crystal	space group	functional	wavelength of the reflectance dip [nm]	reflectance R(λ<sub>dip</sub>) [%]
SnPdNiLaSb	P4/nmm	r2SCAN	460	38
Ga<sub>2</sub>Zn<sub>2</sub>Ni<sub>3</sub>	R-3m	r2SCAN	440	36
Y2ZrRhPt2Zn3	Amm2	r2SCAN	480	44
PdRh<sub>2</sub>Cr	P4/mmm	r2SCAN	480	66
CaTiIr2Si	I-4m2	r2SCAN	630	37
MgZrAuIn	Pmmm	r2SCAN	470	39
V<sub>7</sub>Ge	Pm-3	r2SCAN	460	55
Ti3AgN	Pm-3m	r2SCAN	450	45
AlGaSrBa	Amm2	r2SCAN	400	36
Sc<sub>4</sub>BSe<sub>3</sub>	Cmmm	r2SCAN	420	28
AgGe<sub>2</sub>Te<sub>4</sub>	P-42m	r2SCAN+rVV10	480	27
Zn<sub>4</sub>NiY	Pmma	r2SCAN	580	51